First-principles data

Compound & Space group & Case & Theory & Remark & Result \\
\hline
trigonal BaMnO$_2$ & #152 & - & HSE06 hybrid DFT & - & volumetric mass density 5.258 g cm⁻³; mean NN distance 2.162 angstrom; lattice parameter a 5.957 angstrom; unit-cell edge length c 6.913 angstrom; mean bond length between the Mn site and its 4 nearest neighbours 2.036 angstrom \\
trigonal CdHg$_2$ZnS$_4$ & #156 & - & HSE06 hybrid DFT & - & average electron effective mass 0.12 m0 \\
monoclinic BaAg$_2$GeSe$_3$S & #8 & -0.75% equibiaxial strain in (010) & DFT (PBEsol) & - & volume per atom 24.8 Å^3/atom \\
tetragonal Y$_3$ZnGa$_2$ & #139 & ordered I4/mmm structure with 67% unlike-atom pairs & MS-B86bl & doubtful: it includes the strain energy of another functional's geometry & energy relative to the P4/mmm ordering -7.292 meV atom⁻¹ \\
trigonal Ca$_3$Mg$_6$BiSb$_2$As$_3$ & #157 & - & TPSS & - & average electron effective mass 0.34 m0 \\
tetragonal La$_2$MnZnAs$_2$S$_2$ & #115 & - & AM05 & doubtful: the gap is so narrow that the bands may be crossed or inverted & computed band gap 0.13 eV \\
orthorhombic Bi$_2$PbO$_5$ & #36 & - & DFT (PBEsol) & - & computed band gap 0.74 eV \\
monoclinic ZrWV$_2$C$_4$ & #12 & - & HSE06 hybrid DFT & - & volume per atom 10.1 Å^3/atom \\
orthorhombic Zr$_2$TiBi & #63 & [001] axis strained uniaxially by -1.5% & DFT (PBEsol) & - & lattice parameter a 3.958 angstrom; unit-cell edge length b 20.12 angstrom; unit-cell edge length c 4.364 angstrom; volumetric mass density 8.398 g cm⁻³; mean NN distance 2.889 angstrom; shortest Zr–neighbor distance in the first coordination shell 2.956 angstrom \\
rhombohedral B$_2$Al$_5$As$_4$Bi$_3$ & #160 & - & r2SCAN meta-GGA & - & DOS near E$_F$ (about ±0.4 eV) 0.102 states/eV per atom \\
hexagonal InTi$_3$Bi$_5$ & #191 & - & M06-SX & doubtful & DOS near E$_F$ (about ±0.2 eV) 0.258 states/eV per atom \\
tetragonal Sn$_5$S$_2$SeTe$_2$ & #107 & under an applied pressure of 2 GPa & LAK & doubtful: the gap is so narrow that the bands may be crossed or inverted & computed band gap 0.13 eV \\
HfZr3Se12 & Cm & +3% uniaxial strain along [010], other dimensions held & r²SCAN+D3(BJ) & - & reciprocal of the direction-averaged inverse hole effective mass 0.642 m0; strain energy E$_s$ 8.544 meV atom⁻¹; axial stress under uniaxial loading (tensile positive) 3.708 GPa \\
hexagonal TaCrPt$_6$ & #187 & - & r2SCAN meta-GGA & doubtful: two programs disagree under PBEsol & mean NN distance 2.778 angstrom; lattice parameter a 5.564 angstrom \\
orthorhombic Ti$_2$Ag$_3$ & #63 & - & PET-OMat-S (machine-learned potential) & - & volume per atom 17.3 Å^3/atom \\
tetragonal Sr$_2$Mn$_2$OSe$_2$F$_2$ & #139 & (101)-layered antiferromagnetic order & r2SCAN meta-GGA & - & largest atomic spin magnetic moment 4.367 μB; energy referenced to the solution from a ferromagnetic initial guess -156.7 meV per Mn atom \\
rhombohedral SnGeO$_3$ & #148 & uniaxial strain ∥ [11$\bar{2}$0]: +2%, transverse dimensions constant & rev-vdW-DF2 & - & computed minimum direct energy gap 2.836 eV \\
monoclinic C$_{26}$H$_{10}$F$_4$S$_4$ & #14 & under an applied pressure of 2 GPa & r²SCAN+rVV10 & - & average electron effective mass 3.80 m0 \\
Co2AlCu & P4mm & - & HSE06 hybrid DFT & - & DOS near E$_F$ (about ±0.2 eV) 0.319 states/eV per atom; spin polarization ratio near the Fermi energy -28.13 %; largest atomic spin magnetic moment 2.165 μB \\
tetragonal ErCoC & #131 & [100] axis strained uniaxially by -1.6% & PBEsol+DMFT & - & maximum PM-phase persistent d-shell moment 0.622 μB; largest equal-time local magnetic moment of any d shell 1.536 μB; mass enhancement factor 2.085 \\
triclinic C$_8$H$_6$CrS$_4$ & #2 & - & rVV10 & - & formation energy 0.19 eV/atom \\
tetragonal Ti$_4$MoAl$_3$ & #123 & - & DFT (PBEsol) & - & DOS near E$_F$ (about ±0.2 eV) 0.793 states/eV per atom \\
tetragonal Fe$_5$Ga$_2$Si & #139 & +1.5% equibiaxial strain in (001) & r2SCAN meta-GGA & - & magnetic moment 1.25 μB/atom \\
monoclinic AgGaOS & #14 & - & DFT (PBEsol) & - & average electron effective mass 0.29 m0 \\
Fr2KScCl6 & Fm-3m & - & PET-MAD-S 1.6 (machine-learned potential) & - & G$_H$ 9.55 GPa; isotropic Young's modulus in the Voigt–Reuss–Hill (VRH) scheme 24.66 GPa; second-order elastic constant C$_{11}$ 45.01 GPa; second-order elastic constant C$_{12}$ 6.94 GPa; second-order elastic constant C$_{44}$ 5.79 GPa; VRH Poisson's ratio 0.291 \\
orthorhombic NiFeSb$_2$O$_8$ & #65 & - & HSE06 hybrid DFT & - & largest atomic spin magnetic moment 2.031 μB \\
MoCr4Al & F-43m & - & PET-OMat-S (machine-learned potential) & - & volume per atom 12.9 Å^3/atom \\
hexagonal La$_{12}$NiAuIn$_4$ & #189 & - & PET-OMat-S (machine-learned potential) & - & volume per atom 32.0 Å^3/atom \\
MoWCoNi2Si4 & C2 & - & HSE06 hybrid DFT & - & volume per atom 13.8 Å^3/atom \\
tetragonal scheelite BVO & - & +0.8% equibiaxial strain in (001) & r²SCAN+SOC & - & computed minimum direct energy gap 2.368 eV \\
orthorhombic potassium uranate & #65 & - & revPBE0 & - & bulk modulus 36 GPa \\
tetragonal Ca$_2$CrO$_4$ & #139 & - & DFT (PBEsol) & - & DOS near E$_F$ (about ±0.2 eV) 0.324 states/eV per atom; spin polarization ratio near the Fermi energy 85.76 %; largest atomic spin magnetic moment 1.357 μB \\